PBEsol gives a (101) slab of Nb₂Cu (about 8 Å thick, with Ni for the outermost Cu) an electronic DOS in a window of about ±0.2 eV centered on the Fermi energy of 1.120 states/eV per atom. SevenNet-0 (machine-learned potential) gives La₃Al₃TlSn₂ (Cm, no. 8) a Hill shear modulus of 13.64 GPa, a polycrystalline Young's modulus (Hill) of 37.60 GPa, a highest phonon frequency at q = 0 for the cell used in the calculation of 353.2 1/cm, a polycrystalline Poisson's ratio ν (Hill average) of 0.378, a v_L (polycrystal) of 3.323 km s⁻¹ and a transverse acoustic velocity v_T in polycrystalline form of 1.471 km s⁻¹. PET-OMat-S (machine-learned potential) predicts that CoPtNi3Al3 (P4mm) has a B_0 of 177 GPa. MACE-MPA-0 (machine-learned potential) predicts that the (11-20) surface of V4AgGaC2 (P-6m2) (4.3 Å film) has a surface energy γ of 2.4 J/m². HSE06 predicts that a (110)-oriented surface of TaMoN (P4/nmm, no. 129) (4.3 Å film) has a work function Φ of 3.8 eV. mBEEF predicts that LiNiH₃ (R3̄m, no. 166) has an electronic DOS in a window of about ±0.4 eV centered on the Fermi energy of 0.141 states/eV per atom. r2SCAN+D3(BJ) predicts that a two-dimensional (2D) nanosheet of In₂SSeTe (Cm, no. 8) (1 layer) (remark: doubtful) has an ionization potential of 5.1 eV. LDA predicts that S substituting for Br in RbCaBrI2 (P21/m) (1 in 6) has a total spin moment per cell of 1 Bohr magnetons and a largest local magnetic moment (spin contribution) of 0.808 Bohr magnetons. r2SCAN predicts that neutral V_Nb (next to 4 C and 1 N) in TiNbCN (P6̄m2, no. 187) (36-atom cell) has an electronic DOS in a window of about ±0.4 eV centered on the Fermi energy of 0.376 states/eV per atom. r2SCAN gives a (100)-oriented surface of Fe₅Ga (Cmmm, no. 65) (3.9 Å film) a magnetic moment of 2.3 μ_B/atom. PBEsol gives a (110)-oriented surface of FrPbSb (C2/m, no. 12) (8.6 Å film) an ionization potential of 3.5 eV. HSE06 gives neutral Ni_V in VNi₃Se₄ (P4̄3m, no. 215) (32-atom cell, from the pure elements) (remark: doubtful: it includes the strain energy of another functional's geometry) a ΔE_f of 2.1 eV. PBEsol+D3 gives neutral Hᵢ in Ba₅Bi₂O₂ (P4/mmm, no. 123) (36-atom cell) (remark: doubtful) a computed widest DOS gap near the Fermi level E_F of 0.330 eV. PBEsol predicts that a (010)-oriented surface of ordered CdS₀.₅Te₀.₅ (Pmc2₁, no. 26) (7.5 Å film) has an ionization potential of 5.2 eV. r2SCAN+rVV10 gives MnSeF (P3m1, no. 156) a magnetic moment of 1.3 μ_B/atom. HSE06 predicts that Al_Pt in L12 MnPt₃ (Pm3̄m, no. 221) (1 in 24) (remark: doubtful) has a total spin moment per cell of 38.26 Bohr magnetons.